| Compound | Symmetry | Case | Method | Remark | Surface energy γ [J/m^2] |
|---|---|---|---|---|---|
| ordered Hg₀.₇₅Zn₀.₂₅S(101) surface | I-42m | - | r2SCAN+rVV10 | - | 0.48 |
| Ba₄SbCl₅(121) surface | Immm | - | r2SCAN meta-GGA | - | 0.24 |
| Ti3VMo | C2/m | (102) surface | r2SCAN meta-GGA | - | 2.16 |
| Mg₄PdGa(110) surface | I422 | another cut | r2SCAN meta-GGA | - | 0.94 |
| MnPd₂(013) surface | Pnma | - | r2SCAN meta-GGA | - | 1.57 |
| palladium monoselenide (PdSe) | P4₂/mbc | (100) surface | r2SCAN meta-GGA | - | 0.70 |
| KGeSb(10-12) surface | P6₃mc | - | r2SCAN meta-GGA | may be polar | 0.52 |
| Cu16Cd8Sn7ReTe16S16 | Fmm2 | (001) surface | r2SCAN+rVV10 | - | 0.47 |
| Ti₃Zn₂N(111) surface | P4₁32 | - | r2SCAN+rVV10 | - | 2.35 |
| Ti₃W₁₃(031) surface | Amm2 | - | r2SCAN meta-GGA | - | 3.53 |
| silver(I) perrhenate (AgReO₄) | I4₁/a | (101) surface | r2SCAN meta-GGA | - | 0.26 |
| ordered ZnSe₀.₈S₀.₂(11-20) surface | R3m | - | r2SCAN+rVV10 | - | 0.56 |
| LaMgGa | P-62m | (21-31) surface | r2SCAN meta-GGA | - | 1.05 |
| ordered V₃Ge₀.₅Si₀.₅(100) surface | Pm-3 | - | GGA-PBEsol | - | 2.64 |
| tetragonal lead(II) titanate(001) surface | - | - | r2SCAN meta-GGA | - | 0.68 |
| LiTaTeO₆(001) surface | P-42₁m | - | r2SCAN+rVV10 | - | 0.56 |